Within PBE, Ni$_{2}$Cu$_{3}$Al$_{3}$ intermetallic [P$\bar{6}$m2] is found to have a near-Fermi-level density of states (DOS, window half-width ≈ 0.2 eV) of 0.489 states/eV per atom.
zirconium hafnium niobium nitride (ZrHf$_{2}$Nb$_{2}$N$_{5}$) [Imm2] (at the lattice parameters of ZrTi$_{2}$Nb$_{2}$N$_{5}$) was studied in r²SCAN, where its near-Fermi-level density of states (DOS, window half-width ≈ 0.2 eV) equals 0.351 states/eV per atom.
LaAg intermetallic [Pm$\bar{3}$m] was studied in MS2, where its near-Fermi-level density of states (DOS, window half-width ≈ 0.2 eV) equals 1.011 states/eV per atom and its avg. Fermi velocity v$_{F}$ equals 4.836 10⁵ m/s.
ytterbium titanium tungsten oxide (YbTiWO$_{6}$) [P4mm] was studied in PBE, where its near-Fermi-level density of states (DOS, window half-width ≈ 0.2 eV) equals 0.623 states/eV per atom.
AlPN2 [P-6m2] was studied in PBE+D2, where its near-Fermi-level density of states (DOS, window half-width ≈ 0.2 eV) equals 0.384 states/eV per atom.
Within vdW-DF-cx, AuZn intermetallic [R$\bar{3}$m] is found to have a near-Fermi-level density of states (DOS, window half-width ≈ 0.2 eV) of 0.292 states/eV per atom.
AgInSn intermetallic [Cm] (under biaxial strain of -1% in the (010) plane) was studied in revPBE, where its near-Fermi-level density of states (DOS, window half-width ≈ 0.2 eV) equals 0.417 states/eV per atom.
FeNiN [P4/mmm] (+1% biaxial strain in the (001) plane) was studied in PBEsol, where its near-Fermi-level density of states (DOS, window half-width ≈ 0.2 eV) equals 0.734 states/eV per atom, its avg. Fermi velocity v$_{F}$ equals 2.718 10⁵ m/s, its spin polarisation in the vicinity of the Fermi level equals -10.69 %, its largest atomic spin magnetic moment equals 2.154 μ_B, its energy relative to the unstrained structure equals 2.832 meV/atom and its mean in-plane stress σ$_{∥}$ (positive = tensile) equals 4.768 GPa.
ZrTe2 [P-3m1] (+1.5% biaxial strain in the (0001) plane) was studied in r²SCAN, where its near-Fermi-level density of states (DOS, window half-width ≈ 0.2 eV) equals 0.243 states/eV per atom and its avg. Fermi velocity v$_{F}$ equals 4.669 10⁵ m/s.
Within r2SCAN+rVV10, WPF [P$\bar{6}$m2] (pressure: 3 GPa) is found to have a near-Fermi-level density of states (DOS, window half-width ≈ 0.2 eV) of 0.827 states/eV per atom.
Within SCAN, tin lead silicide (Sn$_{2}$Pb$_{3}$Si$_{3}$) [Pm] is found to have a near-Fermi-level density of states (DOS, window half-width ≈ 0.2 eV) of 0.389 states/eV per atom.
ordered Hf$_{0.6}$Ti$_{0.4}$N [R$\bar{3}$m] (under biaxial strain of -1.5% in the (0001) plane) was studied in PBEsol, where its near-Fermi-level density of states (DOS, window half-width ≈ 0.2 eV) equals 0.332 states/eV per atom, its energy relative to the unstrained structure equals 7.982 meV/atom and its mean in-plane stress σ$_{∥}$ (positive = tensile) equals -7.947 GPa.